First-principles data

Formula & System & Functional & Remark & F 1s XPS binding energy referred to the vacuum level of the surface before adsorption and calibrated to a single measured peak [eV] \\
\hline
amorphous Al2O3 with 7.2 OH per nm² & F atom (bonded to Cl; one of 2 alike) of intact adsorbed ClF3, coverage 0.90 per nm² & r2SCAN ΔSCF on r2SCAN+rVV10 geometries & its lab check passed, but had no case like this; one small patch, and a learned potential made the glass; the surface is metastable, as it has a lower form; at best metastable, as a reacted form is lower; less sure, as electrons probably drifted into a level that the hole pulls down & 690.78 \\